{"formula": "orthorhombic HgMg2S2Te", "sg": "Cmc21, No. 36", "xc": "DFT-HSE06", "volume [Å^3/atom]": 26.6}
{"formula": "monoclinic HgZn2MgSTe3", "sg": "Pm, No. 6", "xc": "PET-OMat-S (machine-learned potential)", "volume [Å^3/atom]": 29.9}
{"formula": "Sc4CoAg3", "sg": "P4/mmm", "case": "+1.2% uniaxial strain along [001]", "xc": "DFT-PBEsol", "volume [Å^3/atom]": 18.1}
{"formula": "triclinic C16H12N8Se2", "sg": "P-1, No. 2", "case": "under 1.5 GPa", "xc": "rVV10", "volume [Å^3/atom]": 9.7}